{"compound": "La2TeI2", "space_group": "R-3m", "method": "phonons alone in PBEsol, at 300 K", "electronic mean free path ℓ at room temperature [nm]": 5.0}
{"compound": "Hf2BBi", "space_group": "R-3m", "method": "phonons alone in PBEsol, at 300 K", "electronic mean free path ℓ at room temperature [nm]": 4.8}
{"compound": "Zr6CoSb2", "space_group": "P-62m", "method": "phonons alone in r²SCAN, at 300 K", "electronic mean free path ℓ at room temperature [nm]": 3.4}
{"compound": "rubidium gold cadmium arsenide RbAuCd4As2", "space_group": "R-3m", "method": "phonons alone in PBEsol, at 300 K", "electronic mean free path ℓ at room temperature [nm]": 30.9}
{"compound": "Zr2Ge2SbTe", "space_group": "P4mm", "method": "phonons alone in PBEsol, at 300 K", "electronic mean free path ℓ at room temperature [nm]": 10.3}
{"compound": "NaNb3Au2", "space_group": "P4/mmm", "method": "phonons alone in PBEsol, at 300 K", "electronic mean free path ℓ at room temperature [nm]": 4.5}
{"compound": "Sc2NSe", "space_group": "P63/mmc", "method": "phonons alone in PBEsol, at 300 K", "electronic mean free path ℓ at room temperature [nm]": 5.7}
{"compound": "ZrTiInC", "space_group": "P-6m2", "method": "phonons alone in PBEsol, at 300 K", "electronic mean free path ℓ at room temperature [nm]": 15.5}